Q: What does LAK on r2SCAN geometries give for an O atom (bonded to 2 Ga and 1 Zn; 2.86 Å from the defect) at an O vacancy (charge 0; the missing O was bonded to 1 In, 1 Ga and 2 Zn; nearest metals Ga at 1.6 Å, Zn at 1.9 Å, Zn at 2.5 Å, In at 2.5 Å and Ga at 3.5 Å) in a-InGaZnO₄ obtained at a quenching rate of 3 K ps⁻¹ (remark: such values missed their lab check; a learned potential made the glass)?
A: The C_Q(¹⁷O) is 3.76 MHz.

Q: What does HSE06 on r2SCAN geometries give for an O atom (bonded to 3 In and 1 Zn; 2.43 Å from the defect) at interstitial H (charge -1; as H on metal; nearest metals In at 1.8 Å, In at 2.0 Å, In at 2.9 Å, In at 2.9 Å and In at 3.0 Å) in amorphous oxide of In and Zn in the atomic ratio 1:1 (remark: such values missed their lab check; a learned potential made the glass; usually not the lowest form at this charge; the sign means little, as η is near 1)?
A: The C_Q(¹⁷O) is -1.62 MHz.